DFT results

[r2SCAN+U shifted to the HSE06 gap] CaMnGe2O7 [C2]: index of refraction at 38° to the a-axis for a wavelength of 589 nm = 2.06, n at 589 nm along the indicatrix axis 47° from the crystallographic c axis = 2.14, RI at 589 nm (along b) = 2.15
[r2SCAN shifted to the HSE06 gap] BiF3 [Cmcm]: refractive index n along [100] at λ = 589 nm = 1.88, RI at 589 nm (along b) = 1.84, refractive index along the c axis at 589 nm = 1.86; vs measured: BiF3 (cubic, Fm-3m): refractive index 1.74 (at 589 nm); BiF3 (phase not stated): refractive index 1.74 (at 589 nm)
[r2SCAN shifted to the HSE06 gap+SOC] SrBiS2F [P4/nmm]: real part of the refractive index at 589 nm with the electric field perpendicular to c = 4.39, refractive index along the c axis at 589 nm = 2.90
[r2SCAN+rVV10 shifted to the HSE06 gap] CeS2Br2 [C2/m]: refractive index n for 589 nm light polarised almost normal to the a–b plane = 2.41, index of refraction at 8° to the a-axis for a wavelength of 589 nm = 2.71, RI at 589 nm (along b) = 4.07